Calculated properties

With r2SCAN meta-GGA, we obtain for substitutional phosphorus on the tellurium site next to a vacant tellurium site in zinc-blende cadmium telluride (F$\bar{4}$3m, no. 216) (charge +1, Cs symmetry, local vibrational mode: the highest of 4 found about its light atoms, mainly a stretch of Cd-P) a kinetic energy distribution (KED) fraction for the P atom in the defect of 0.87, a squared amplitude of the normalized mass-weighted eigenvector on a Cd atom 2.46 Å from the defect P of 0.09 and a vibration angle of the defect's P atom from a ⟨100⟩ direction of 18 deg.
With GGA-PBEsol, we obtain for a single Mg adatom on 4H-SiC(0001), with one H on each top Si atom (remark: the same calculation in r2SCAN+rVV10 missed its lab check on metal adatoms) an adsorption energy referenced to the isolated gas-phase atom (negative if bound) of -0.064 eV.
With DLPNO-CCSD(T)/CBS//B3LYP-D4 plus ωB97M-V/SMD solvation, we obtain for S(O)$_2$(OH)(OOH) + GeH$_3$(GeH$_3$) → H$_2$SO$_4$ + GeH$_3$(OGeH$_3$) (in water) (undissociated molecules at 1 mol/L in pure water, no explicit solvent) (remark: checked against only a few measurements) a free-energy change ΔG from reactants to products at 25 °C of -373.1 kJ/mol.
Calculations on the etch step CH3F(g) → CH3 (on 2 Cu) + F (on 2 Cu) (CH3F breaking its C-F bond) on bare Cu(110) (1.08 nm² cell) with transition-state theory on r2SCAN+rVV10 (remark: not checked against measurements; its electronic state is in doubt) yield a log10 of the rate per vacant site in s⁻¹ for barrier crossing from the gas phase, 1 Torr and 25 °C of -8.7, a log10 of the rate per vacant site in s⁻¹ for barrier crossing from the gas phase, 1 Torr and 250 °C of -3.3, a log10 of the rate per vacant site in s⁻¹ for barrier crossing from the gas phase, 1 Torr and 600 °C of -0.2, a common logarithm of the elementary-step rate constant in s⁻¹ at 25 °C, referenced to the adsorbed state of -4.2, a common logarithm of the elementary-step rate constant in s⁻¹ at 250 °C, referenced to the adsorbed state of 3.3 and a common logarithm of the elementary-step rate constant in s⁻¹ at 600 °C, referenced to the adsorbed state of 7.4.
Calculations on a C atom (in CH3; bonded to 3 H, and to 3 Co of the surface) of reacted AlHMe2 (split into CH3Al (on Co), H (on Co) and CH3 (on Co)) on clean Co(0001) (coverage 1.19 per nm²) with r2SCAN ΔSCF on r2SCAN+rVV10 geometries (remark: its lab check passed, but had no case like this; other products may be lower) yield a C 1s binding energy (referenced to the Fermi level, calibrated to one measured line) of 283.79 eV.
Calculations on a 6-atom Nb cluster on bare wurtzite ZnO(10-10) (lowest flat-lying form) with r2SCAN+rVV10 (remark: the flat form isn't level) yield a minimum Nb–Nb distance within the cluster of 2.39 Å, a minimum distance to surface O atoms of 1.95 Å, an overall charge state of the cluster from Bader charge analysis of 2.39 e, a Σm_Hirshfeld over the cluster atoms (spin only) of 2.0 Bohr magnetons and an E$_{adh}$, frozen free-cluster reference (positive = bound) of 12.17 eV.
Calculations on an added S atom (bonded to 1 Si at 2.05 Å; 0.6 Å into the amorphous SiO2 from the interface) at a Si dangling bond (backed by three Si, a model of the Pb1 centre) with added S (charge -1; at the interface) in a stack of SiO$_2$/Si(001) interface with PBEsol ΔSCF on HSE06 geometries (remark: atoms' shifts narrowly missed their lab check; one small model of the interface) yield a S 2p3/2 BE (vs. Si VBM, calibrated to one measured peak) of 159.54 eV.
With DD-r2SCAN, we obtain for substitutional oxygen on the nitrogen site next to a vacant nitrogen site in β-silicon nitride (on the N site with 3 Si neighbours at a mean 1.73 Å and the N site with 3 Si neighbours at a mean 1.74 Å, net spin 1 μB at charge +1 and 0 μB at charge 0) (remark: one charge is never the lowest (negative U)) a mass-weighted lattice relaxation ΔQ between the +1 and 0 charge states of 1.72 amu^½ Å and a largest atomic displacement between the +1 and 0 charge states of 0.18 Å.
Calculations on the reaction acac* → CH3C(CH)O* + CH3CO* on Al-terminated NiAl(100) (acac: acetylacetonate) with rev-vdW-DF2 (remark: the barrier may be too low, as DFT didn't follow the whole path) yield a d$_{TS}$(C–C) of the breaking bond of 2.23 Å, an imaginary frequency of the transition state (magnitude, rigid slab) of 174 1/cm, a net charge on the adsorbate at the saddle point (Bader partitioning) of -2.43 e and an E$_{ZPE}$(TS) − E$_{ZPE}$(IS) of 0.00 eV.
With r2SCAN+rVV10, we obtain for a shorted capacitor of wurtzite Ga0.67Sc0.33N (0001) between Si-ended NiSi2(111) electrodes (8 cation planes thick, ordered alloy with zigzag chains of the rarer cation, fluorite-type NiSi2 strained to fit the film, abrupt single-domain model, planes counted from the interface that the polarization points away from) (remark: not checked against measurements) a layer-resolved density of states at E$_F$ for cation layer 1 of 0.0086 per eV per cation, a layer-resolved density of states at E$_F$ for cation layer 2 of 0.0014 per eV per cation, a layer-resolved density of states at E$_F$ for cation layer 3 of 0.00017 per eV per cation, a layer-resolved density of states at E$_F$ for cation layer 4 of 5.2e-05 per eV per cation, a layer-resolved density of states at E$_F$ for cation layer 5 of 0.00017 per eV per cation and a layer-resolved density of states at E$_F$ for cation layer 6 of 0.0011 per eV per cation.
With HSE06 hybrid DFT, we obtain for substitutional zirconium on the scandium site next to a vacant oxygen site in bixbyite scandium oxide (in its lowest form at each charge) (remark: not checked against measurements) a trace of the relaxation volume tensor for q = +1, E$_F$ at the VBM of 1.5 Å³, a relaxation volume in charge state +1 with the Fermi level at the conduction band minimum of 2.8 Å³, a (dE_f/dε_∥)_min over orientations, (001) biaxial strain, tension positive, q = +1, E$_F$ = E$_{VBM}$ of -33 meV/%, a biaxial strain coefficient of the defect formation energy ((001) plane, tensile positive), highest value over all orientations, charge state +1, Fermi energy at the valence-band edge of -8 meV/%, a rate of change of the formation energy with uniaxial-stress tensile strain along [110], q = +1, Fermi energy at the valence band edge, lowest value over orientations of -14 meV/% and a max. dE_f/dε over orientations (uniaxial stress ∥ [110], tensile ε > 0, q = +1, E$_F$ = E$_{VBM}$) of 4 meV/%.
Calculations on a Ga atom (with a share of the trapped electrons; neighbours O at 1.94, 1.97 and 2.06 Å; nearest metal Zn at 2.44 Å; 3.0 Å from the defect) at interstitial H (charge -1; as a hydroxyl; nearest metals Ga at 2.4 Å, Zn at 2.7 Å, Ga at 2.7 Å, Ga at 3.0 Å and Zn at 3.1 Å) in amorphous Ga-Zn oxide (Ga:Zn = 2:1) with r2SCAN ΔSCF (remark: not checked against measurements; a learned potential made the glass; metals trap two of the electrons; without the cell's charged background, about 0.2 eV higher per unit of positive charge) yield a Ga 2p BE shift vs. mean Ga BE of the defect-free film of -0.47 eV.
With r2SCAN meta-GGA, we obtain for a freestanding 3.99 nm (110) film of cubic niobium (Im$\bar{3}$m, no. 229) (17 atomic layers, 300 K, current along [001]) (remark: not checked against measurements; a lower magnetic state may have been missed) a ballistic conductance per unit width of 88.7 G₀/nm, an area-specific ballistic conductance G$_{bal}$/A of 1.72 ×10¹⁵ S/m², a ballistic conductance per unit area relative to bulk of 0.902 and a relative conductivity σ/σ$_{bulk}$ (constant-τ approximation, same τ for both) of 0.838.
Calculations on the aqueous oxidation of the Cd-Te bond of Cd(OH)(H2O)2-TeH (a cluster model of CdTe) by H2O2 (3 further explicit waters, etchant at 1 mol/L, multistep oxidation) with ωB97M-V/SMD//B3LYP-D4 (remark: this method missed its lab check; a structure keeps a stray imaginary mode; probably too high, as this functional overestimates saddles with a long O-O bond; includes the metal's uptake of water; the metal may hold too few waters) yield an electronic energy of the first transition state relative to the separated reactants (Te-O forms, O-O breaks and H transfer) of 24.7 kJ/mol.
Calculations on In on Hf's site next to interstitial Cu in monoclinic HfO2 (P21/c) (charge +2, atom: O with 1 Cu at 1.82 Å, 2 Hf at 2.15 to 2.22 Å and 1 In at 2.27 Å, 1.8 Å from the defect) with PBEsol ΔSCF on r2SCAN geometries (remark: such values missed their lab check; less sure, as charge may have moved towards the hole) yield an O 1s XPS chemical shift vs. the equivalent site in the defect-free crystal of 0.98 eV and an O 1s core-level binding energy shift relative to the average over O sites in the perfect crystal of 0.74 eV.
With HSE06 on r2SCAN geometries, we obtain for an H atom (neighbours Zn at 1.62 Å (which has 3 O), Zn at 1.92 Å (4 O); nearest O at 2.50 and 2.64 Å) at an O vacancy with one H 2.4 Å away (charge 0; as H on metal; the missing O was bonded to 1 Ga and 2 Zn; the metals nearest to the vacant site are Zn at 1.6 Å, Ga at 1.8 Å, Ga at 2.7 Å, Zn at 2.9 Å and Zn at 3.4 Å) in amorphous In-Ga-Zn oxide (In:Ga:Zn = 1:3:6) (remark: not checked against measurements; a learned potential made the glass; this form is never the stable one in HSE06) a ¹H Fermi contact hyperfine coupling of 32.5 MHz, a ¹H hyperfine coupling tensor principal component (smallest in magnitude) of 29.7 MHz, a principal value of A(¹H) with the second-largest magnitude of 30.3 MHz and a largest-magnitude principal value of the ¹H hyperfine tensor of 37.6 MHz.